Within PBEsol, TaNb4V2N7 (space group P-6m2) is found to have a G_Hill of 233.4 GPa, a Young's modulus (Voigt–Reuss–Hill average) of 569.9 GPa, a stiffness matrix element C11 of 611.0 GPa, a stiffness matrix element C12 of 210.8 GPa and a stiffness matrix element C13 of 151.0 GPa.

Sc6Ag5AuAl6 (space group P3) was studied in PET-OMAD-S (machine-learned potential), where its G_Hill equals 35.26 GPa, its Young's modulus (Voigt–Reuss–Hill average) equals 93.72 GPa, its maximum zone-centre vibrational frequency of the computational cell equals 313.8 1/cm, its ν_H equals 0.329, its longitudinal sound speed in the polycrystalline material equals 4.830 km s⁻¹ and its polycrystalline transverse sound velocity equals 2.439 km s⁻¹.

BaMgGe (space group Pnma) was studied in PET-OMAD-S (machine-learned potential), where its G_Hill equals 25.26 GPa, its Young's modulus (Voigt–Reuss–Hill average) equals 61.17 GPa, its maximum zone-centre vibrational frequency of the computational cell equals 228.5 1/cm, its ν_H equals 0.211, its longitudinal sound speed in the polycrystalline material equals 3.816 km s⁻¹ and its polycrystalline transverse sound velocity equals 2.311 km s⁻¹.

Within MACE-MPA-0 (machine-learned potential), WTi2IrO8 (space group Cmm2) is found to have a G_Hill of 70.30 GPa, a Young's modulus (Voigt–Reuss–Hill average) of 189.2 GPa and a ν_H of 0.345.

TaCo2Al5 (space group I4/mmm) was studied in EAM (force field) (remark: doubtful: it relaxed to a cell whose proportions differ from the given one's by over 8%), where its G_Hill equals 29.54 GPa, its Young's modulus (Voigt–Reuss–Hill average) equals 82.01 GPa, its stiffness matrix element C11 equals 150.7 GPa, its stiffness matrix element C12 equals 129.1 GPa, its stiffness matrix element C13 equals 115.8 GPa and its stiffness matrix element C33 equals 117.8 GPa.

Co2Pd7Ni5 (space group P3m1) was studied in EAM (force field), where its G_Hill equals 50.08 GPa, its Young's modulus (Voigt–Reuss–Hill average) equals 135.8 GPa, its stiffness matrix element C11 equals 243.7 GPa, its stiffness matrix element C12 equals 142.3 GPa, its stiffness matrix element C13 equals 102.4 GPa and its stiffness matrix element C33 equals 241.3 GPa.

LaAg2SnGe (space group I4mm) was studied in PET-OMAD-S (machine-learned potential), where its G_Hill equals 29.72 GPa, its Young's modulus (Voigt–Reuss–Hill average) equals 78.91 GPa, its stiffness matrix element C11 equals 110.8 GPa, its stiffness matrix element C12 equals 53.68 GPa, its stiffness matrix element C13 equals 62.20 GPa and its stiffness matrix element C33 equals 109.5 GPa.

La4PtNi3 (space group Pmm2) was studied in PET-OMat-S (machine-learned potential), where its G_Hill equals 11.86 GPa, its Young's modulus (Voigt–Reuss–Hill average) equals 33.38 GPa, its maximum zone-centre vibrational frequency of the computational cell equals 125.4 1/cm, its ν_H equals 0.406, its longitudinal sound speed in the polycrystalline material equals 3.034 km s⁻¹ and its polycrystalline transverse sound velocity equals 1.204 km s⁻¹.

Mg4In2N (space group I41/amd) was studied in MACE-MPA-0 (machine-learned potential), where its G_Hill equals 31.91 GPa, its Young's modulus (Voigt–Reuss–Hill average) equals 81.08 GPa, its stiffness matrix element C11 equals 94.93 GPa, its stiffness matrix element C12 equals 43.57 GPa, its stiffness matrix element C13 equals 41.71 GPa and its stiffness matrix element C33 equals 86.62 GPa.

HfZr2Fe2Co7 (space group C2) was studied in PET-OMat-S (machine-learned potential), where its G_Hill equals 61.66 GPa, its Young's modulus (Voigt–Reuss–Hill average) equals 160.7 GPa, its maximum zone-centre vibrational frequency of the computational cell equals 332.6 1/cm, its alloy formation enthalpy from the R-3m parent compounds HfZr2Co9 and HfZr2Fe9 equals -2.133 meV per atom, its ν_H equals 0.303 and its longitudinal sound speed in the polycrystalline material equals 4.868 km s⁻¹.

In2Ga3PSb4 (space group R3m) was studied in PBEsol, where its G_Hill equals 24.98 GPa, its Young's modulus (Voigt–Reuss–Hill average) equals 64.16 GPa, its stiffness matrix element C11 equals 83.08 GPa, its stiffness matrix element C12 equals 32.99 GPa, its stiffness matrix element C13 equals 28.40 GPa and its stiffness matrix element C33 equals 101.8 GPa.

Within SevenNet-0 (machine-learned potential), Pt2NiCuAl6 (space group P3m1) is found to have a G_Hill of 33.84 GPa, a Young's modulus (Voigt–Reuss–Hill average) of 93.58 GPa, a stiffness matrix element C11 of 183.5 GPa, a stiffness matrix element C12 of 116.0 GPa, a stiffness matrix element C13 of 96.65 GPa and a stiffness matrix element C33 of 210.6 GPa.

Within PET-OMat-S (machine-learned potential), Ni3Cu4 (space group C2/m) is found to have a G_Hill of 71.51 GPa, a Young's modulus (Voigt–Reuss–Hill average) of 188.4 GPa, a ν_H of 0.318, a longitudinal sound speed in the polycrystalline material of 5.431 km s⁻¹, a polycrystalline transverse sound velocity of 2.808 km s⁻¹ and an elastic Debye temperature θ_D of 417.7 K.

Mg2Cd3ZnTe6 (space group Cm) was studied in PBEsol, where its G_Hill equals 14.20 GPa, its Young's modulus (Voigt–Reuss–Hill average) equals 38.16 GPa and its ν_H equals 0.343.

Within PET-OMAD-S (machine-learned potential), Ag2HgGeTeS3 (space group P1) is found to have a G_Hill of 12.99 GPa, a Young's modulus (Voigt–Reuss–Hill average) of 33.99 GPa, a maximum zone-centre vibrational frequency of the computational cell of 342.5 1/cm, an alloy formation enthalpy from the I-4 parent compounds Ag2HgGeTe4 and Ag2HgGeS4 of 14.91 meV per atom, a ν_H of 0.308 and a longitudinal sound speed in the polycrystalline material of 2.774 km s⁻¹.

Within SevenNet-l3i5 (machine-learned potential), SrSnS2 (space group Pmn21) is found to have a G_Hill of 20.48 GPa, a Young's modulus (Voigt–Reuss–Hill average) of 52.88 GPa, a ν_H of 0.291, a longitudinal sound speed in the polycrystalline material of 4.095 km s⁻¹, a polycrystalline transverse sound velocity of 2.224 km s⁻¹ and an elastic Debye temperature θ_D of 245.9 K.

Within MEAM (force field), Co5Pt4 (space group I4/mmm) is found to have a G_Hill of 84.90 GPa, a Young's modulus (Voigt–Reuss–Hill average) of 226.9 GPa, a stiffness matrix element C11 of 338.4 GPa, a stiffness matrix element C12 of 139.1 GPa, a stiffness matrix element C13 of 200.1 GPa and a stiffness matrix element C33 of 327.3 GPa.

Mn2FePtNi2 (space group P4mm) was studied in PET-OMat-S (machine-learned potential), where its G_Hill equals 64.44 GPa, its Young's modulus (Voigt–Reuss–Hill average) equals 172.2 GPa, its stiffness matrix element C11 equals 255.1 GPa, its stiffness matrix element C12 equals 102.6 GPa, its stiffness matrix element C13 equals 161.2 GPa and its stiffness matrix element C33 equals 218.1 GPa.

Within PBEsol, Cs2CdAsH (space group P21/m) is found to have a G_Hill of 7.45 GPa, a Young's modulus (Voigt–Reuss–Hill average) of 19.27 GPa, a ν_H of 0.292, a longitudinal sound speed in the polycrystalline material of 2.365 km s⁻¹ and a polycrystalline transverse sound velocity of 1.281 km s⁻¹.

Within PET-MAD-S 1.6 (machine-learned potential), BaCa6 (space group R-3) is found to have a G_Hill of 6.76 GPa, a Young's modulus (Voigt–Reuss–Hill average) of 17.90 GPa, a stiffness matrix element C11 of 34.91 GPa, a stiffness matrix element C12 of 11.72 GPa, a stiffness matrix element C13 of 5.43 GPa and a stiffness matrix element C33 of 36.90 GPa.

Within PBEsol, Mg4ScRh5 (space group P4/mmm) is found to have a G_Hill of 65.13 GPa, a Young's modulus (Voigt–Reuss–Hill average) of 167.7 GPa, a stiffness matrix element C11 of 203.6 GPa, a stiffness matrix element C12 of 97.37 GPa, a stiffness matrix element C13 of 95.90 GPa and a stiffness matrix element C33 of 198.3 GPa.

Within r2SCAN, H2MgHgO2F2 (space group Pm) is found to have a G_Hill of 19.47 GPa, a Young's modulus (Voigt–Reuss–Hill average) of 54.21 GPa, a ν_H of 0.392, a longitudinal sound speed in the polycrystalline material of 4.320 km s⁻¹, a polycrystalline transverse sound velocity of 1.819 km s⁻¹ and an elastic Debye temperature θ_D of 279.9 K.

V2MnGeN (space group I4/mcm) was studied in SevenNet-0 (machine-learned potential) (remark: doubtful: it relaxed to a cell whose proportions differ from the given one's by over 8%), where its G_Hill equals 48.26 GPa, its Young's modulus (Voigt–Reuss–Hill average) equals 135.7 GPa, its maximum zone-centre vibrational frequency of the computational cell equals 622.1 1/cm, its ν_H equals 0.406, its longitudinal sound speed in the polycrystalline material equals 6.545 km s⁻¹ and its polycrystalline transverse sound velocity equals 2.603 km s⁻¹.

Within PET-OMat-S (machine-learned potential), Ca2SiTe2Se2 (space group Cmmm) is found to have a G_Hill of 17.88 GPa, a Young's modulus (Voigt–Reuss–Hill average) of 44.70 GPa, a maximum zone-centre vibrational frequency of the computational cell of 304.8 1/cm, a ν_H of 0.250, a longitudinal sound speed in the polycrystalline material of 3.698 km s⁻¹ and a polycrystalline transverse sound velocity of 2.135 km s⁻¹.